We ran r2SCAN+rVV10 on a nanosheet of Ni3GaTe2 (bilayer, 180° twist, Te on top of Ni) and found that its work function is 4.41 eV.

When a sheet of PbSnSe2 (two layers, turned 180°, Pb over Sn) is calculated with DFT-HSE06 (remark: doubtful), the work function is 5.52 eV.